First-principles data

Formula, Space group, System, Theory, Remark, Result
magnesium rhodium cobalt silicide (MgRhCoSi), F-43m, "(110) facet, t_film = 4.1 Å", r2SCAN, -, average DOS within approximately ±0.2 eV of the Fermi level 0.800 states/eV per atom
strontium silver vanadium telluride (SrAgVTe3), P2_1/m, "(010) facet, t_film = 8.4 Å", MACE-MPA-0 (machine-learned potential), -, surface energy 0.38 J/m²
MgSc2Pd3 intermetallic, P4/mmm, -, r2SCAN+D3(BJ), -, cell volume per atom 16.9 Å³ per atom
Sn2S3Te, Pm, "Bi substituting for Sn (site 2 of 4), 1 in 8", MS-PBEl, doubtful: it includes the strain energy of another functional's geometry, substitution energy E_sub 0.90 eV
scandium manganese germanide (ScMnGe), P-62m, "(10-10) facet, t_film = 5.6 Å", r2SCAN, -, magnetic moment 1.38 μ_B/atom
rhombohedral Bi, R-3m, "As substituting for Bi, 1 in 32", PBEsol, -, substitution energy E_sub 0.17 eV
CrCo5Al4 intermetallic, P4/mmm, "(110) facet, t_film = 4.0 Å", PET-OMat-S (machine-learned potential), -, surface energy 2.13 J/m²
Ru2Co3NiAl6, Pmmm, "Ge substituting for Al (next to 6 Al, 4 Co, 2 Ni and 2 Ru), 1 in 12", r2SCAN, -, a-axis lattice constant 2.928 Å; cell parameter along the b axis 5.778 Å; unit-cell edge length c 8.577 Å; average distance from the dopant site to its 14 nearest neighbors 2.662 Å; ΔV_atom/V_atom 0.113 %